Calculated properties

When a Ga atom (bonded to 4 O; 2.40 Å from the defect) at interstitial H (charge +1; as a hydroxyl; nearest metals Ga at 2.4 Å, In at 2.5 Å, Ga at 2.7 Å, Ga at 2.8 Å and In at 3.2 Å) in amorphous In-Ga-Zn oxide (In:Ga:Zn = 2:2:1) is calculated with HSE06 on r2SCAN geometries (remark: such values missed their lab check; a learned potential made the glass), the ⁷¹Ga QCC (C_Q) is -21.7 MHz.
When a shorted capacitor of tetragonal (P4mm) KNbO3 (001) between Au(001) electrodes (17 cation planes thick, ending in KO, fcc Au strained to fit the film, abrupt single-domain model) is calculated with HSE06 band edges on the r2SCAN+rVV10 line-up (remark: this method missed its lab check; a band edge is near the Fermi level in r2SCAN+rVV10, so carriers may spill into the film), the electron barrier height for polarization directed away from the interface is 2.08 eV, the conduction-band offset from the electrode Fermi level (P toward the interface) is 1.65 eV, the EF − EV at the interface that the polarisation points away from is 0.83 eV and the hole barrier height for polarization directed toward the interface is 1.26 eV.
We ran r2SCAN ΔSCF on r2SCAN+rVV10 geometries on a surface Si atom (bonded to 4 Ni and Si, and to N of the adsorbate; 0.2 Å above the adsorbate-free surface's top heavy atom) beside intact adsorbed NH2 on bare NiSi(010), in the setting Pnma, whose b is the shortest axis (coverage 0.89 per nm²) (remark: its lab check passed, but had no case like this; the thin slab distorts; the surface is metastable, as it has a lower form) and found that its Si 2p3/2 core-level binding energy relative to EF (calibrated against one experimental peak) is 99.62 eV, its ΔBE(Si 2p3/2) vs. the substrate peak is 0.05 eV, its initial-state contribution to the Si 2p3/2 core-level shift relative to the substrate peak is -0.18 eV and its final-state relaxation term in BE(Si 2p3/2) − BE(substrate Si 2p3/2) is 0.23 eV.
We ran HSE06 (partly with r2SCAN force constants) + T-matrix and Boltzmann transport on interstitial As in wurtzite AlN in P63mc (charge -1, no free-carrier scattering, 1e20 defects/cm³, averaged over directions) (remark: the same calculation in r2SCAN missed its lab check on dopants that give free carriers; the defect's scattering is probably a little low; rough, as a distortion around the defect is nearly unstable) and found that its lattice thermal conductivity κL at 300 K for a boundary mean free path of 20 nm is 23.5 W/(m·K), its lattice thermal conductivity κL at 300 K for a boundary mean free path of 100 nm is 40.6 W/(m·K) and its lattice thermal conductivity κL at 300 K for a boundary mean free path of 1000 nm is 53.2 W/(m·K).